DFT results

Cd2GeSe4 [I-4, tetragonal]; r2SCAN+rVV10; bulk modulus: 38 GPa
La4Ti5Te3O24 [P1]; r2SCAN; shear modulus: 50 GPa; elastic modulus: 131 GPa
ScTi4N4 [I4/m, tetragonal]; r2SCAN; cell volume per atom: 11 Å³ per atom
Sc2OsZn [Fm-3m], (311) surface; r2SCAN; workfunction: 3.5 eV
YNbN2 [Pnma, orthorhombic]; r2SCAN; formation energy from the elements: -1.6 eV atom⁻¹
Cu8Ga7TcO16 [P1, triclinic]; r2SCAN; shear modulus: 35 GPa; elastic modulus: 94 GPa
RbLiSe [P4/nmm, tetragonal]; r2SCAN+rVV10; formation energy from the elements: -1.4 eV atom⁻¹
scheelite-type AgTcO4 [I41/a]; HSE06; calculated bandgap energy: 2.8 eV
TaW8 [I4/mmm]; r2SCAN; cell volume per atom: 16 Å³ per atom
ZnGa2SnP4 [I-42m, tetragonal]; r2SCAN; magnetization M: 0.0 Bohr magnetons per atom
VTc(110) slab [Pm-3m, cubic]; r2SCAN; surface energy γ: 3.2 J m-2
Mn3Ni12Sb [P4/mmm], (001) surface; PET-MAD, on structures that it relaxed and DFT didn't (remark: on (001), next to Ni); dissociation barrier of adsorbed H2 (MLIP, on MLIP-relaxed structures): 0.15 eV; transition-state energy E_TS for dissociative adsorption of H2 (ML force field for both relaxation and energies): -0.03 eV; machine-learned force field (MLFF) energy of side-by-side H2 dissociation products at MLFF-optimized geometries: -0.86 eV